* Mo3S4Se2, sheet: PBE0@PBE (remark: doubtful) E_vac − E_VBM 5.93 eV
* Sn3S4Se2 (P-3m1), -1.5% biaxial strain in the (0001) plane: B3LYP calculated lowest direct bandgap 2.261 eV
* BaSrZr2O6 (Amm2), +2.4% biaxial strain in the (100) plane: HSE06@PBE calculated band gap Eg 5.16 eV
* Cr5Fe3O14 (P31m): PBE+U magnetic moment 0.91 μB per atom
* ZnO (F-43m): DFT (r2SCAN) harmonic mean of the directional hole effective masses 0.512 m_e; vs experiment: ZnO (wurtzite, P63mc): hole mass = 0.59 m_e (single value)
* TiSiO4 (Cmmm): DFT (PBE) harmonic mean of the directional hole effective masses 1.895 m_e, Voigt–Reuss–Hill shear modulus 144.5 GPa, isotropic Young's modulus in the Voigt–Reuss–Hill (VRH) scheme 359.9 GPa
* ZnLa2P2Te (P-6m2), +0.75% biaxial strain in the (0001) plane: PET-MAD-S 1.6 (machine-learned potential) lowest ω_opt(Γ) (< 0 if imaginary) 31.83 cm^-1
* SnGeS2 (P4/mmm): DFT (PBE) bulk modulus B0 58 GPa
* A15 Ta3Si, -3% uniaxial strain along [110]: PET-OMat-S (machine-learned potential) atomic volume 16.7 Å^3/atom
* GeSn2SSe2 (P3m1): DFT (LDA) ΔHf -0.39 eV per atom
* RbAu3NI (P3m1): PET-OMAD-S (machine-learned potential) atomic volume 28.9 Å^3/atom
* HfVTi2O8 (Pmm2): r2SCAN+D3(BJ) magnetic moment 0.08 μB per atom
* HfMoN2F2 (P-4m2): DFT (PBEsol) bulk modulus B0 235 GPa
* Fe2Ge2O7 (C2/m): PBE+U atomic volume 12.0 Å^3/atom
* Pb2CoSe2Te (P3m1): DFT (r2SCAN) DOS within ~0.2 eV of EF 0.276 states/eV per atom
* wurtzite silicon carbide, started as wurtzite: DFT (LDA) ΔHf -0.26 eV per atom; vs experiment: SiC (3C, F-43m): formation enthalpy = -62.7 kJ/mol (298 K)
* cubic perovskite CsCaCl3 (Pm-3m), +1.5% biaxial strain in the (110) plane: PET-MAD-S 1.6+D3(BJ) (machine-learned potential) (remark: without LO-TO splitting) highest Γ-point phonon frequency 281 cm^-1
* Al4P3As (R3m), +6.75% shear strain between [1-100] and [0001]: DFT (PBE) harmonic mean of the directional hole effective masses 0.328 m_e, strain energy 12.76 meV per atom, shear stress τ 2.863 GPa
* InAl2P3 (P3m1): rVV10 atomic volume 20.2 Å^3/atom
* CsLaIrO4 (I4mm): SevenNet-l3i5 (machine-learned potential) (remark: without LO-TO splitting) highest Γ-point phonon frequency 554 cm^-1
* HfGeSi4N8 (I-4): PET-MAD-S 1.6 (machine-learned potential) atomic volume 10.7 Å^3/atom
* VReSe4 (P-6m2): DFT (LDA) DOS within ~0.2 eV of EF 0.939 states/eV per atom, largest local spin magnetic moment μ_spin 0.000 Bohr magnetons
* Sr2RuSnO6 (P4/mmm): AM05 (remark: doubtful) atomic volume 12.9 Å^3/atom
* MgCd2Zn2Te5 (R3m): optB88-vdW (remark: doubtful: it includes the strain energy of another functional's geometry) ΔHf -0.52 eV per atom